According to DD-PBE0 on HSE06 geometries, substitutional Mn (Mn(Si)) in Si (charge +1, spin 1, about Td symmetry, nucleus: Mn with 4 Si at 2.48 to 2.49 Å, part of the defect and with the most spin) (remark: not checked against measurements; may be spin-contaminated) has a manganese-55 quadrupolar coupling constant of 0.00 MHz.